DFT results

- gaseous AlH(CH3)I, 10 Pa in 100 Pa of N2: unimolecular rate theory on r2SCAN-D4//PBE0-D3(BJ) (remark: the same calculation in ωB97M-V missed its lab check on main-group rates; faster routes may be missing) common logarithm of the total one-step unimolecular decomposition rate constant, in s⁻¹, at 100 °C -23.2, common logarithm of the total one-step unimolecular decomposition rate constant, in s⁻¹, at 200 °C -15.0, common logarithm of the total one-step unimolecular decomposition rate constant, in s⁻¹, at 300 °C -9.7, common logarithm of the total one-step unimolecular decomposition rate constant, in s⁻¹, at 400 °C -6.1, temperature for a total one-step unimolecular decomposition rate of 0.01 s⁻¹ 585 °C
- gaseous SiBr(CH3)3, 10 Pa in 100 Pa N2: unimolecular rate theory on r2SCAN-D4//PBE0-D3(BJ) (remark: the same calculation in ωB97M-V missed its lab check on main-group rates; faster routes may be missing) common logarithm of the total one-step unimolecular decomposition rate constant, in s⁻¹, at 100 °C -27.5, common logarithm of the total one-step unimolecular decomposition rate constant, in s⁻¹, at 200 °C -18.0, common logarithm of the total one-step unimolecular decomposition rate constant, in s⁻¹, at 300 °C -12.0, common logarithm of the total one-step unimolecular decomposition rate constant, in s⁻¹, at 400 °C -8.1, temperature for a total one-step unimolecular decomposition rate of 0.01 s⁻¹ 610 °C
- gaseous BH2F, 10 Pa in 100 Pa N2: unimolecular rate theory on PBE0-D3(BJ) (remark: the same calculation in ωB97M-V missed its lab check on main-group rates) common logarithm of the total one-step unimolecular decomposition rate constant, in s⁻¹, at 100 °C -43.0, common logarithm of the total one-step unimolecular decomposition rate constant, in s⁻¹, at 200 °C -31.5, common logarithm of the total one-step unimolecular decomposition rate constant, in s⁻¹, at 300 °C -24.1, common logarithm of the total one-step unimolecular decomposition rate constant, in s⁻¹, at 400 °C -18.9
- gaseous SiH3CH3, 10 Pa in 100 Pa of N2: unimolecular rate theory on PBE0-D3(BJ) (remark: the same calculation in ωB97M-V missed its lab check on main-group rates) common logarithm of the total one-step unimolecular decomposition rate constant, in s⁻¹, at 100 °C -20.2, common logarithm of the total one-step unimolecular decomposition rate constant, in s⁻¹, at 200 °C -12.9, common logarithm of the total one-step unimolecular decomposition rate constant, in s⁻¹, at 300 °C -8.2, common logarithm of the total one-step unimolecular decomposition rate constant, in s⁻¹, at 400 °C -4.9, temperature for a total one-step unimolecular decomposition rate of 0.01 s⁻¹ 520 °C